DFT results

adsorbate-free Mo(110), surface Mo atom (bonded to 10 Mo, and to S of the adsorbate; level with the adsorbate-free surface's top heavy atom; one of 2 alike) beside intact adsorbed PhSH, coverage 0.89 per nm² by r²SCAN+rVV10 (remark: at best metastable, as a reacted form is lower) -> Mo-Mo bond length (min) 2.63 angstrom, largest bonded Mo–Mo distance 3.18 angstrom, Mo–S bond length to the adsorbate 2.43 angstrom